Calculated properties

formula & symmetry & system & functional & result \\
\hline
Ti3Co2Al3 & P-62m, #189 & - & DFT (r2SCAN) & density of states within about 0.2 eV of the Fermi level 0.415 states/eV per atom \\
NaH & Fm-3m & (001) surface, 9.6 Å film & PET-OMAD-S (machine-learned potential) & surface energy 0.22 J/m2 \\